Computed values

1. Sc3InZn2N2 [Amm2]: r²SCAN formation enthalpy -0.97 eV/atom
2. MgV2O4 [I41/amd], cadmium substituting for vanadium (Cd_V), sublattice concentration 1/8: r²SCAN D(E) averaged from about 0.4 eV below to about 0.4 eV above E_F 0.353 states/eV per atom, spin polarization near the Fermi level 6.87 %, maximum site-projected spin moment 1.585 μ_B
3. (110)-oriented Cu5Al4 surface [I4/mmm], slab thickness = 16.7 Å: HSE06 D(E) averaged from about 0.2 eV below to about 0.2 eV above E_F 0.281 states/eV per atom
4. θ-tantalum nitride [P-6m2], boron substituting for nitrogen (B_N), sublattice concentration 1/18: HSE06 D(E) averaged from about 0.4 eV below to about 0.4 eV above E_F 0.234 states/eV per atom
5. HfPt3Se8, iron substituting for platinum (Fe_Pt) (site 2 of 2) in a sheet, sublattice concentration 1/9: PBEsol (remark: doubtful: the moment doesn't fit the electron count, so bands are partly filled on this k-mesh) net magnetic moment of the simulation cell (spin only) 1.703 μ_B, maximum site-projected spin moment 1.412 μ_B
6. Fe8Co [I4/mmm]: MEAM (force field) incompressibility 184 GPa
7. (010)-oriented MgCdZn2Se4 surface [Cm], slab thickness = 8.2 Å: PBEsol E_vac − E_VBM 5.85 eV
8. MgRhSb [F-43m], indium substituting for magnesium (In_Mg), sublattice concentration 1/8: TM substitutional energy 0.23 eV
9. MgZn3W4O16 [P2], neutral interstitial magnesium (Mg_i), periodic cell with 24 atoms: PBEsol net magnetic moment of the simulation cell (spin only) 1.981 μ_B, maximum site-projected spin moment 0.263 μ_B
10. Nb2Mo6CN7 [P3m1]: PET-OMat-S (machine-learned potential) G_H 219.0 GPa, VRH-averaged elastic modulus E 541.2 GPa, elastic modulus C11 581.7 GPa, elastic modulus C12 208.7 GPa, elastic modulus C13 186.2 GPa, elastic modulus C33 763.2 GPa
11. Rb3KCu2P2 [Pm], neutral rubidium vacancy defect (Vac_Rb) (site 3 of 3), 32-atom cell, chemical potentials of the pure elements: r2SCAN+rVV10 (remark: doubtful: it includes the strain energy of another functional's geometry) E_form 1.09 eV
12. Co3Si [Pmmn]: r2SCAN+rVV10 net magnetic moment μ 1.00 μB per atom
13. Os2B3 [P63/mmc], (10-10) surface, 7.6 Å film: BEEF-vdW D(E) averaged from about 0.2 eV below to about 0.2 eV above E_F 0.346 states/eV per atom
14. (100)-oriented NiAlNO surface [P4/nmm], slab thickness = 3.5 Å: PBEsol surface formation energy 0.78 J m⁻²
15. (11-20)-oriented Ca2AuO2Br surface [R-3m], slab thickness = 3.8 Å: HISS+SOC E_vac − E_VBM 5.29 eV
16. La2SnI2 [R-3m], Sr substituting for La, 1 in 14: rVV10 substitutional energy 0.34 eV
17. HfPd2P2 [P-3m1]: r²SCAN mean atomic volume 16.3 Å³ per atom
18. PtNi5Al6 [Pmmm], neutral nickel vacancy defect (Vac_Ni) (site 3 of 3), periodic cell with 24 atoms: LDA D(E) averaged from about 0.4 eV below to about 0.4 eV above E_F 0.395 states/eV per atom
19. HfZr2TiO8 [C2/m], neutral O vacancy (next to 1 Hf, 1 Ti and 1 Zr), 36-atom cell, from the pure elements: r2SCAN+rVV10 E_form 6.78 eV
20. (010)-oriented CdHg4S5 surface [Cm], slab thickness = 4.2 Å: HSEsol computed smallest direct gap 2.188 eV
21. (110)-oriented Ir5Rh surface [Amm2], slab thickness = 4.6 Å: GAM (remark: doubtful: it includes the strain energy of another functional's geometry) surface formation energy 2.68 J m⁻²
22. MgAgInSe3 [Cm]: r²SCAN effective mass of electrons 0.13 m_0
23. (100)-oriented Ag5F4Br surface [I4/m], slab thickness = 3.9 Å: WC surface formation energy 0.49 J m⁻²
24. MgPbSe2 [C2/m], (100) surface, 10.1 Å film: MS1 (remark: doubtful: it includes the strain energy of another functional's geometry) surface formation energy 0.64 J m⁻²